Computed values

DFT-HSE06 gives Pb3Zn2S5 in I4/mmm, tetragonal a calculated density of 6.513 g/cm³, a mean NN distance of 2.520 Å, a unit cell dimension a of 4.129 Å, a unit-cell edge length c of 27.30 Å and a ⟨d⟩ from the Zn site to its 6 NNs of 2.731 Å. DFT-PBEsol predicts that Co3FePdNi3 in P4mm, tetragonal has a total magnetic moment per atom of 1.3 μ_B/atom. DFT (LDA) gives ZrCu4Cd in F-43m, cubic a N(E) within ~0.2 eV of E_F of 0.208 states/eV per atom. DFT-HSE06 gives NiCo6Ag in P4/mmm, tetragonal (at 9 gigapascals) a volume of 12 A^3/atom.